Calculated properties

Crystal  Symmetry  Functional  Result  expt.
GaIr$_{3}$Ba$_{4}$  P-3m1  a learned potential, on a structure that the potential relaxed and DFT didn't  volume by a learned potential, on a structure that it relaxed and DFT didn't 30.17 Å³ per atom; formation energy by a learned potential, on a structure that it relaxed and DFT didn't -0.243 eV per atom; energy above rivals by a learned potential, on a structure that it relaxed and DFT didn't 20 meV per atom  -
W$_{2}$B  I4/mcm  r2SCAN meta-GGA  density 17.09 g/cm³; energy above competing phases -13 meV/atom; cohesive energy 7.64 eV/atom; states at Fermi level 0.54 per eV per atom  density = 17.09 g/cm³ (tetragonal, theoretical (X-ray) density)